Simulation summary

| compound | symmetry | case | method | remark | result |
|---|---|---|---|---|---|
| reaction 2 Al(CH3)2Cl(g) + 1/2 [CoCl2]2(g) + H2(g) → Co(s) + 2 Al(CH3)Cl2(g) + 2 CH4(g) | - | - | rev-vdW-DF2 | this method missed its lab check, putting depositions too far uphill | ΔE_elec of reaction -4.08 eV; reaction free energy at 200 °C with each gas at 1 bar -3.88 eV; reaction free energy at 300 °C with each gas at 1 bar -3.87 eV; reaction free energy at 400 °C with each gas at 1 bar -3.86 eV |
| α-gallium oxide | R-3c | Ga-site Zr | r2SCAN with HSE06 band edges + a hydrogenic model with r2SCAN's band mass | less sure for a partly filled d or f shell; the host's gap may be too narrow; this method missed its lab check | donor level (0/+1) above Ev 4.62 eV; donor level (0/+1) below Ec 0.02 eV |
| a-Si3N4 with 4.3 NH2/nm² and 4.3 NH/nm² | - | reaction N-H* + Hf(NEtMe)4 → N-Hf(NEtMe)3* + HNEtMe (Hf(NEtMe)4 = tetrakis(ethylmethylamido)hafnium) at a full inhibitor layer of acetylacetone (enol) (bound by Hacac + NH2* → C5H7O2* + NH3; 3.4 per nm²), less one molecule per cell,, surface cell area 1.16 nm², p = 10 Pa | transition-state theory on HSE06-D3(BJ)//r2SCAN+rVV10 | not checked against measurements; crowded by its periodic images; from a constrained structure, not a true saddle; its edge-sharing tetrahedra may be unusually reactive; one patch of a glass that a learned potential made; the slab has a lower form; with estimated vibrations | log10 of the net turnover frequency in s⁻¹ at 150 °C, neglecting competing reactions -26.8; log10 of the net turnover frequency in s⁻¹ at 250 °C, neglecting competing reactions -22.5; log10 of the net turnover frequency in s⁻¹ at 350 °C, neglecting competing reactions -19.6 |
| P substituting for Ti at the (113) twin boundary in C54 TiSi2 | - | one solute atom per 0.72 nm², with a the shortest axis and c the longest | RPBE | not checked against measurements; the fracture surfaces are metastable | change in Griffith work of interfacial separation per solute atom (Rice-Wang, negative if embrittling), solute kept at the site where cleavage finds it -0.97 eV |
| amorphous InGaZnO4 of low density (5.24 g/cm³) | - | In atom (bonded to 5 O; 3.98 Å from the defect) at an O vacancy (charge +2; the missing O was bonded to 1 Ga and 2 Zn; nearest metals Zn at 1.9 Å, Zn at 2.0 Å, Ga at 2.2 Å, Zn at 3.3 Å and Ga at 3.5 Å) | LAK on r2SCAN geometries | such values missed their lab check, which had only other elements; a learned potential made the glass | QCC C_Q for In-115 -150 MHz |
| a Si dangling bond (backed by two Si and one O) with P in place of the Si near the interface of HfO2/SiO2 on Si(001) | - | 0.6 Å into the Si from interface 1, the upper (001) face of Si against SiO2 | TASK | one site in one model; one charge is only metastable; the same calculation in HSE06 missed its lab check | ε(+1/0) − E_VBM, Si -0.33 eV |
| gallium nitride | P63mc | Ga-site Al at a c-type TSD, screw dislocation, b = [0001], line parallel to b, lowest-energy core configuration found, 1 defect per 10.4 Å of dislocation length | HSE06 on r2SCAN geometries | the same calculation in r2SCAN missed its lab check in Si | segregation energy to the dislocation for charge state 0, sign chosen so that positive means attraction 0.09 eV |
| nickel monoaluminide | Pm-3m | freestanding (111) thin film (t = 1.07 nm), 13 atomic layers, Al-terminated on both sides, ordered N adlayer of 7.1 atoms/nm² on the top surface | RPBE on rescaled r2SCAN geometries | this method missed its lab check on elements' work functions | WF (avg. of top and bottom faces) 4.30 eV |
| anion-substituted WZ AlN ([P] = 2.08% of anions) | - | Al48PN47 supercell, zero stress | DFT-PBEsol | the same calculation in r2SCAN+rVV10 missed its lab check | thickness-extensional coupling factor squared, k_t² 7.5 % |
| gaseous ZnMe2(py) | - | name: dimethyl(pyridine)zinc | ωB97X-D3(BJ) | - | Hirshfeld atomic charge of Zn 0.41 e; stockholder (Hirshfeld) charge on each methyl ligand -0.29 e; Hirshfeld charge on the pyridine ligand 0.18 e |
| (CH3)3CN* on the Mo/N-terminated β-Mo2N(001) surface | - | - | optB88-vdW//rev-vdW-DF2 | the same calculation in rev-vdW-DF2 missed its lab check | formation energy taking CH4(g), NH3(g) and H2(g) as reference states 1.28 eV |
| 4H-silicon carbide | - | B in an interstitial position, 4H polytype, charge 0, spin 1/2, about Cs symmetry, nucleus: Si with 4 C at 1.86 to 1.90 Å, 4.38 Å from the atom with the most spin, mean of 2 alike | DFT-HSE06 | this charge is never the stable one; rough, as it's sensitive to the k-mesh; the isotropic part lacks core polarization | ²⁹Si HFC Axx (principal value of smallest magnitude) -11.5 MHz; ²⁹Si principal hyperfine coupling constant (intermediate in magnitude) -11.7 MHz; largest-magnitude principal component of A(²⁹Si) -14.6 MHz |
| V_O defect in the interface region of HfO2 on Si(001) | - | lower Si(001) face, interface 2 with a-HfO2, site 6.6 Å into the HfO2, bonded to 3 Hf | HISS | one site in one model; one charge is only metastable; a lower structure may be missing; the same calculation in HSE06 missed its lab check | ε(+2/+1) − E_VBM, Si 1.56 eV; ε(+2/0) − E_VBM, Si 1.44 eV |
| TaN | P-6m2 | free-standing 0.72 nm thick (0001) film, 5 atomic layers, both faces Ta-terminated, with 6.7 Cl atoms/nm² adsorbed in an ordered layer on the top face | PBEsol + non-self-consistent spin-orbit coupling on rescaled r2SCAN geometries | a slightly lower magnetic state may exist | density of states at the Fermi energy per conductor atom 0.373 states/(eV atom) |
| the reaction Si2H6* + Cl* → SiH3SiH2* + HCl* on Si-terminated hexagonal MoSi2(10-11) | - | - | RPBE//rev-vdW-DF2 | not checked against measurements; a bond is so stretched that an adsorbate may be little more than its pieces | ΔrE for separately adsorbed species 0.52 eV |
| bare TiN(100) | - | MoCl5 adsorbed on a full inhibitor layer of butanethiol (bound by BuSH → C4H9S* + ½ H2; 5.6 per nm²), less one molecule per cell,, 1.78 nm² cell, gas at 10 Pa | transition-state theory on optB88-vdW//r2SCAN+rVV10 | not checked against measurements; the adsorbed precursor is ionized, so this holds only at about one per cell; the reference layer relaxed to a lower form; with estimated vibrations | log10 of the equilibrium fractional coverage by the intact molecule at 400 °C, ignoring reactions -5.3 |
| gas-phase reaction vtms → Si(CH2)(CH3)(CHCH2) + CH4 | - | vtms: vinyltrimethylsilane, SiC5H12 | RPBE//PBE0-D3(BJ) | the same calculation in ωB97M-V missed its lab check on main-group barriers | enthalpy of activation at 298 K for a single step 338.6 kJ mol⁻¹ |
| Si(100)-(2×1) surface with two Cl per dimer (one on each atom) versus an amorphous SiO2 surface with 4.1 OH sites per nm² | - | initial uptake of PCl3 with no inhibitor, gas-phase precursor at a pressure of 10 Pa | transition-state theory on rev-vdW-DF2//r2SCAN+rVV10 (no better than guessing on published processes) | this method missed its lab check on sticking probabilities; first steps on ideal surfaces, not a film's selectivity; one patch of a glass that a learned potential made; the limits are for a further step that takes 1 s or no time; the slab has a lower form; this approach missed its lab check on selectivity | lower-bound log10 uptake selectivity (rate on Cl-terminated Si over rate on SiO2) at 400 °C -16.2; lower-bound log10 uptake selectivity (rate on Cl-terminated Si over rate on SiO2) at 500 °C -15.9; lower-bound log10 uptake selectivity (rate on Cl-terminated Si over rate on SiO2) at 600 °C -15.6; upper bound on log10 of the ratio of the uptake rate on Cl-terminated Si to that on SiO2 at 400 °C -9.1; upper bound on log10 of the ratio of the uptake rate on Cl-terminated Si to that on SiO2 at 500 °C -7.9; upper bound on log10 of the ratio of the uptake rate on Cl-terminated Si to that on SiO2 at 600 °C -7.0 |
| adsorbed Co(CH3N(CH2)CH2CH2N(CH3)CH3)Cl2 on the mixed Co–Si-terminated (100) facet of CoSi | - | - | optB88-vdW//rev-vdW-DF2 | the same calculation in rev-vdW-DF2 missed its lab check | energy of formation from Co(s), CH4(g), NH3(g), HCl(g) and H2(g) 1.89 eV |
| gaseous Sb4⁻ | - | doublet, anion of: tetraantimony | ωB97X-D3(BJ) | - | harmonic vibrational frequency of mode 1 of 6 (ascending order) 86 cm⁻¹; harmonic vibrational frequency of mode 2 of 6 (ascending order) 154 cm⁻¹; harmonic vibrational frequency of mode 3 of 6 (ascending order) 184 cm⁻¹; harmonic vibrational frequency of mode 4 of 6 (ascending order) 189 cm⁻¹; harmonic vibrational frequency of mode 5 of 6 (ascending order) 209 cm⁻¹; harmonic vibrational frequency of mode 6 of 6 (ascending order) 267 cm⁻¹ |
| amorphous In-Ga-Zn oxide (In:Ga:Zn = 1:3:6) | - | Zn atom (bonded to 4 O; 3.88 Å from the defect) at interstitial H (charge +1; as a hydroxyl; nearest metals Zn at 2.4 Å, Zn at 2.5 Å, Zn at 2.7 Å, Ga at 2.9 Å and In at 2.9 Å) | HSE06 on r2SCAN geometries | such values missed their lab check; a learned potential made the glass | ⁶⁷Zn quadrupole coupling constant (C_Q) 17.6 MHz |
| amorphous SiO2 with 4.1 OH per nm² | - | MoO2Cl2 adsorbed on a full inhibitor layer of 1,2,4-triazole (bound by triazole + OH* → C2H2N3* + H2O; 3.4 per nm²), less one molecule per cell,, 1.45 nm² cell | r2SCAN+rVV10 | not checked against measurements; one patch of a glass that a learned potential made; the slab has a lower form | ΔE_ads for the molecularly adsorbed state (negative = stable) -1.09 eV |
| Pt9Sc5Si7 | P-6 | r2SCAN-relaxed structure | LAK | - | resistivity–mean free path product for transport along a, constant-λ approximation 99.9 ×10⁻¹⁶ Ω m²; resistivity–mean free path product for transport along c, constant-λ approximation 42.7 ×10⁻¹⁶ Ω m²; resistivity × mean free path (constant MFP, based on direction-averaged conductivity) 69.1 ×10⁻¹⁶ Ω m² |
| gas-phase dissociation HfCp2Cl⁻ → HfCpCl⁻ + Cp | - | - | ωB97M-V//ωB97X-D3(BJ) | not checked against measurements | energy change on dissociation at 0 K 4.29 eV |